First-principles data

CBr4 phase II, at 4 GPa by r²SCAN+rVV10 → hole eff. mass (directional harmonic avg.) 3.258 m0
SnSrO3 in Imma, no. 74 by mTASK (remark: doubtful) → hole eff. mass (directional harmonic avg.) 1.614 m0
Al2Ga5InP2As6 in Fmm2, no. 42, (001) in-plane biaxial strain of -4.5% by DFT (r2SCAN) → hole eff. mass (directional harmonic avg.) 0.190 m0, strain energy E_s 39.20 meV atom⁻¹, ⟨σ_∥⟩ (tension positive) -6.425 GPa
CsKPdSi2 in P-6m2 by DFT (r2SCAN) (remark: doubtful) → hole eff. mass (directional harmonic avg.) 0.657 m0
AgPO3 in R-3, on the lattice of AgVO3 by DFT-PBEsol (remark: doubtful: the gap is so narrow that the bands may be inverted) → hole eff. mass (directional harmonic avg.) 1.502 m0
Al2CaP2 in P63/mmc, no. 194 by MGGAC → hole eff. mass (directional harmonic avg.) 0.299 m0
Pb2OPo in P4/nmm, no. 129 by mBJ → hole eff. mass (directional harmonic avg.) 0.236 m0
LiYO2 in P63/mmc, no. 194 by DFT (r2SCAN) → hole eff. mass (directional harmonic avg.) 1.393 m0, median energy of optical excitations 9.247 eV
C6H5NO3 in P21/m, no. 11, at 1 GPa by r²SCAN+D3(BJ) → hole eff. mass (directional harmonic avg.) 2.195 m0
IrSF in P3m1, no. 156 by rev-vdW-DF2 → hole eff. mass (directional harmonic avg.) 0.951 m0, Hill shear modulus 34.75 GPa, Young's modulus (Voigt–Reuss–Hill average) 87.11 GPa, second-order elastic constant C11 197.3 GPa, second-order elastic constant C12 60.57 GPa
TlNa2PSe4 in I-42m, no. 121, at the lattice parameters of Na2TlPS4 by optPBE-vdW → hole eff. mass (directional harmonic avg.) 0.551 m0
CuAg2FrSe2 in C2/m, no. 12 by DFT-PBEsol → hole eff. mass (directional harmonic avg.) 0.552 m0, Hill shear modulus 7.84 GPa, Young's modulus (Voigt–Reuss–Hill average) 19.95 GPa, Voigt-Reuss-Hill Poisson ratio ν_VRH 0.272, polycrystalline longitudinal sound velocity 2.095 km/s